Crystal	Symmetry	System	Method	Work function [eV]
(11-20)-oriented AuPd<sub>2</sub>Sn<sub>2</sub> surface	P3m1, trigonal	6.7 Å film	PBEsol	4.55
HfTi2N3	Immm	(001) surface, 18.5 Å film	RPBE	2.85